First-principles data

methylated a-SiO₂ (SiOCH model) with 2.8 Si-CH₃ and 1.4 OH per nm², reaction O-H* + Ru(dmpd)2 → O-Ru(dmpd)* + Hdmpd (Ru(dmpd)2 = bis(2,4-dimethylpentadienyl)ruthenium) at a full inhibitor layer of bis(dimethylamino)dimethylsilane (bound by SiMe2(NMe2)2 + H* → SiC4H12N* + C2H7N; 0.7 per nm²), surface cell area 1.45 nm², p = 10 Pa by transition-state theory on ωB97M-V//r2SCAN+rVV10 (remark: not checked against measurements; a higher saddle may lie on the way; from a constrained structure, not a true saddle; one patch of a glass that a learned potential made; the slab may have a lower form; the true top may be higher; with estimated vibrations) -> activation energy for reaction out of the adsorbed state from the Arrhenius equation at 250 °C 2.85 eV, log10[k(250 °C)/s⁻¹] for the adsorbed precursor state reacting -13.0, log10(k_rev/s⁻¹) at 250 °C 10.6, log10 of the reaction probability at 250 °C -25.1